{"formula": "surface reaction N2O(ad) → N2(ad) + O(ad) on ethylbenzene-modified Mo(110) (1.7 molecules nm⁻²)", "case": "1.75 nm² cell, PhEt: ethylbenzene", "xc": "rev-vdW-DF2", "remark": "not checked against measurements; it may split as it lands; the search may have missed a lower arrangement of the layer", "energy of reaction with all species adsorbed separately [eV]": -3.22}
{"formula": "amorphous In-Ga oxide (In:Ga = 1:2)", "case": "Ga atom (bonded to 4 O; 3.34 Å from the defect) at an O vacancy holding one H (charge +1; as H on metal; the missing O was bonded to 2 Ga; nearest metals Ga at 1.8 Å, Ga at 2.0 Å, Ga at 2.7 Å, In at 3.3 Å and In at 3.6 Å)", "xc": "r²SCAN", "remark": "not checked against measurements; a learned potential made the glass; without the cell's charged background, about 0.2 eV higher per unit of positive charge; with the core hole its sign may differ", "initial-state chemical shift of the Ga 1s binding energy from its mean in the defect-free film [eV]": 0.24, "initial-state contribution to the Ga 1s binding energy shift, referenced to the same atom with no defect present [eV]": 0.10}
{"formula": "the reaction Si2H6* → SiH3SiH2* + H* on Si-terminated CoSi2(111) precovered with 5.4 SiCl per nm²", "case": "1.12 nm² cell", "xc": "harmonic transition-state theory on rev-vdW-DF2", "remark": "this method missed its lab check on clean surfaces' barriers; an adsorbed state may be short-lived", "base-10 logarithm of the per-site reverse rate constant in s⁻¹ at 300 °C and unit coverages": 1.8}
{"formula": "regular Hf atom (as a self-trapping site) near the interface of amorphous HfO2 on amorphous In3GaZn2O8", "case": "2.4 Å into the amorphous HfO2 from interface 1, at a site bonded to 6 O, Fermi level at the VBM of amorphous In3GaZn2O8", "xc": "r²SCAN", "remark": "one site in one model; includes a wider rearrangement of the stack; not converged with the cell's size; not checked against measurements", "ΔEf for charge +2 relative to the neutral site as built [eV]": 0.95}
{"formula": "ordered Hf0.5Zr0.5O2", "sg": "Pc", "case": "Au_{Hf}, net spin 1 μB at charge -2 and 0 μB at charge -3", "xc": "DD-r2SCAN", "remark": "it has rearranged away from the named sites; one vibration describes it poorly; such values missed their lab check", "SHR in charge state -2, from the geometry of charge state -3": 92, "effective vibrational energy ħΩ of the charge -2 state along the -2/-3 configuration coordinate [meV]": 17, "SHR in charge state -3, from the geometry of charge state -2": 74, "effective vibrational energy ħΩ of the charge -3 state along the -2/-3 configuration coordinate [meV]": 16, "FWHM at 0 K of the luminescence from electron capture by a centre of charge -2 [eV]": 0.39}
{"formula": "the aqueous cleavage of the Sn-O bond of SnF3-OSi(OH)3 (a cluster model of a silicate of Sn) by F⁻", "case": "3 further explicit waters, etchant at 1 mol/L, a path on which the metal first binds the new group", "xc": "ωB97M-V/SMD//B3LYP-D4", "remark": "this method missed its lab check; no saddle was found, so a constrained structure stands in for it; includes the metal's uptake of water; the metal may hold too few waters; forms with a further bridge, which can be much lower, were left out", "ΔEel of the Sn–O bond-breaking transition state TS3 vs. separated reactants [kJ/mol]": -182.5}
{"formula": "interfacial W in the Cu(111)/Ta-TaN(0001) coincidence interface (Ta-terminated TaN, WC structure type)", "case": "one solute atom per 0.66 nm², matched at 4:3 surface cells, rotated by 30°, TaN strained by -0.6% and -0.6%", "xc": "RPBE", "remark": "the same calculation in r2SCAN missed its lab check; an idealized interface, with no sites tried inside the TaN; the conductor would break within itself first", "effect of solute on work of separation, per solute atom, Rice-Wang (positive = cohesion-enhancing, negative = embrittling), Cu-side fracture surface carrying the solute [eV]": 1.11}
{"formula": "face-centered cubic gold", "case": "Ga–vacancy pair moving on the Au sublattice, path: the lowest for long-range travel", "xc": "GGA-PBEsol", "migration barrier [eV]": 0.47}
{"formula": "a-Sc2O3", "case": "one Ar atom, at one cell's lowest site, centred 1.22 Å from the nearest atom of the undisturbed glass, closest contact Ar to O 2.65 Å, at rest", "xc": "r2SCAN+rVV10", "remark": "a learned potential made the glass; bonds of the glass change", "ω_harm of the guest (highest mode, fixed host) [1/cm]": 240, "2nd highest harmonic frequency of the guest (host atoms fixed) [1/cm]": 150, "3rd highest harmonic frequency from the guest-only partial Hessian [1/cm]": 120}
{"formula": "a-GeSe", "case": "reaction Ge-Ge + H2S → Ge-SH + H-Ge of one molecule with one Ge-Ge bond, at one 2.6 Å bond picked as typical, with the attacked Ge bonded to 3 Se and 1 Ge, and the leaving Ge to 2 Se and 1 Ge at angles of 94° and 103° to the bond", "xc": "r2SCAN on r2SCAN+rVV10 geometries", "remark": "barely checked against measurements; a learned potential made the glass; probably about 0.2 eV too low, to judge by coupled cluster on molecules; the attacked bond doesn't fully break", "TS energy (relative to the isolated molecule and bare glass) [eV]": 2.24}
{"formula": "a-InGaZnO (In:Ga:Zn = 2:3:1)", "case": "O atom (bonded to 2 In, 1 Ga and 1 Zn; 3.08 Å from the defect) at an O vacancy (charge 0; the missing O was bonded to 1 In and 2 Ga; nearest metals In at 1.6 Å, Ga at 1.8 Å, Ga at 2.1 Å, In at 2.9 Å and In at 3.6 Å)", "xc": "r²SCAN", "remark": "not checked against measurements; a learned potential made the glass; with the core hole its sign may differ", "initial-state chemical shift of the O 1s binding energy from its mean in the defect-free film [eV]": -0.01, "initial-state contribution to the O 1s binding energy shift, referenced to the same atom with no defect present [eV]": -0.05}
{"formula": "N adsorbed on clean W(110), coverage 1.2 nm⁻²", "case": "0.85 nm² cell", "xc": "rev-vdW-DF2//r2SCAN+rVV10", "remark": "r2SCAN+rVV10 missed its lab check on level shifts", "work function (WF) [eV]": 5.08, "change in work function from the unmodified surface [eV]": 0.08}
{"formula": "Te-site-doped ZnTe (F-43m) with 2.8×10²⁰ Cl atoms per cm³ (1.56% of that sublattice)", "case": "periodic array of neutral dopants, at the undoped r2SCAN+rVV10 lattice, no spin-orbit coupling", "xc": "TASK on r2SCAN geometries", "remark": "not checked against measurements", "change in energy on doping of the lowest level arising from the conduction band edge splitting [eV]": -0.247, "spectral weight carried by the lowest level arising from the conduction-band-edge splitting [%]": 53, "dopant-induced shift of the second-lowest CBM sublevel [eV]": 0.114, "spectral weight of the second-lowest level of the split conduction band edge [%]": 41}
{"formula": "alpha-aluminium oxide", "case": "Pt_{Al}, in its lowest form at each charge", "xc": "HSE", "remark": "not checked against measurements", "relaxation volume (charge state -1, electron reservoir at the VBM) [Å^3]": 12.5, "relaxation volume in charge state -1 with the Fermi level at the conduction band minimum [Å^3]": 4.3}
{"formula": "ideal fcc Cu crystal", "case": "pulled normal to (117) at 0 K with the lateral lattice held and no shear, in its smallest cell, which allows no slip, tension positive", "xc": "r²SCAN", "normal component of stress at 33.75% extension [GPa]": 25.3, "normal component of stress at 34.5% extension [GPa]": 25.3, "normal component of stress at 36% extension [GPa]": 25.2, "normal component of stress at 39% extension [GPa]": 25.0, "normal component of stress at 42% extension [GPa]": 24.6}
{"formula": "osmium", "sg": "P63/mmc", "case": "N_{i}, most stable site, N next to 4 Os, N taken from N2 gas", "xc": "r2SCAN+rVV10 on rescaled r2SCAN geometries", "remark": "the same calculation in r2SCAN missed its lab check on heats of solution", "solution energy E_sol excluding zero-point energy [eV]": 3.20, "solution energy with zero-point vibrational energy (ZPVE) evaluated at the r2SCAN level [eV]": 3.27}
{"formula": "amorphous indium-gallium oxide (1:5 In:Ga)", "case": "Ga atom (with a share of the trapped electrons; neighbours O at 1.88, 1.92 and 1.97 Å; nearest metal In at 2.64 Å; 1.49 Å from the defect) at an O vacancy (charge 0; the missing O was bonded to 1 In and 2 Ga; nearest metals In at 1.4 Å, Ga at 1.5 Å, Ga at 2.5 Å, In at 3.4 Å and Ga at 3.6 Å)", "xc": "r²SCAN", "remark": "not checked against measurements; a learned potential made the glass; with the core hole its sign may differ", "initial-state chemical shift of the Ga 1s binding energy from its mean in the defect-free film [eV]": 0.54, "initial-state contribution to the Ga 1s binding energy shift, referenced to the same atom with no defect present [eV]": 0.21}
{"formula": "first reaction intermediate formed when the OH⁻ ion cleaves the Si-Ge bond of Si(OH)3-Ge(GeH3)3 (a model cluster for SiGe) in aqueous solution", "case": "3 further explicit waters, etchant at 1 mol/L, associative path; at this point: adduct", "xc": "B3LYP-D4/C-PCM", "Si(central)–Ge(leaving) bond length [angstrom]": 2.619}
{"formula": "chlorine-covered α-cristobalite SiO2(101) at 4.9 Cl atoms/nm²", "case": "etch step (*O)SiCl3 + HF(g) → *OH + SiCl3F(g) (HF breaking the last Si-O back bond; once the site has reacted with 2 HCl), 1.63 nm² cell", "xc": "HSE06-D3(BJ)//r2SCAN+rVV10", "remark": "r2SCAN+rVV10 missed its lab check on barriers", "forward barrier from the adsorbed state [eV]": 0.88, "ΔE‡ measured from the separated reactants [eV]": 0.65, "reverse activation energy relative to the adsorbed products [eV]": 0.99, "overall barrier height (greatest energy of any state above any preceding one, desorption steps included) [eV]": 0.88}
{"formula": "tantalum mononitride", "sg": "P-6m2", "case": "Be_{i}", "xc": "r²SCAN", "QTAIM atomic charge q(Be) [e]": 1.06, "Be site moment, m(Be) [μB]": 0, "defect relaxation volume [Å^3]": 6.0, "nearest Be–N separation [angstrom]": 1.68}
{"formula": "reaction of PtCl2(CO)2 with PH3 to form Pt(PH2)Cl(CO)2 and HCl in the gas phase", "xc": "r2SCAN-D4 on a saddle from the learned potential OrbMol-v2", "remark": "not checked against measurements; DFT didn't confirm this saddle", "electronic energy of the transition state for step 1 of 2 on the singlet pathway relative to the separated reactants [kJ/mol]": 9.0, "electronic energy of the transition state for step 2 of 2 on the singlet pathway relative to the separated reactants [kJ/mol]": 61.7}
{"formula": "zinc-blende ZnSe", "sg": "F-43m", "case": "Ge on Zn's site, net spin 1 μB at charge +1 and 0 μB at charge 0", "xc": "r2SCAN + one-dimensional multiphonon theory with HSE06 coupling", "remark": "other routes probably dominate; such values missed their lab check badly, and real capture can be far faster", "direct nonradiative multiphonon electron capture cross section at T = 300 K, initial charge state +1 [cm²]": 1.5e-15, "direct nonradiative multiphonon hole capture cross section at T = 300 K, initial charge state 0 [cm²]": 7.3e-21}
{"formula": "zirconium mononitride", "sg": "Fm-3m", "case": "Re_{Zr}", "xc": "RPBE on r2SCAN geometries", "remark": "not checked against measurements", "Re impurity formation energy, referenced to bulk Re and bulk Zr [eV]": 4.80}
{"formula": "interstitial O near the interface of Hf0.5Zr0.5O2/SiO2 on Si(001)", "case": "0.1 Å into the Si from interface 4, the lower (001) face of Si against SiO2, bonded to 2 Si at charge 0, bonded to 2 Si at charge -2, Fermi level at the VBM of Si, against O2 molecules", "xc": "HISS", "remark": "one site in one model; not converged with the cell's size; its depth differs with its charge; not checked against measurements", "formation energy of the defect with charge q = -2 [eV]": 0.11}